Calculated properties

H_i defect in amorphous In-Sn oxide, cation ratio In:Sn = 5:1 (mean over sites) was studied in HSE06 (remark: a learned potential made the glass; not checked against measurements; some of its traps are shallow in r2SCAN, and may ionise in a larger cell), where its energy as a hydroxyl beside two trapped electrons less that as a hydride (charge -1) equals -0.59 eV.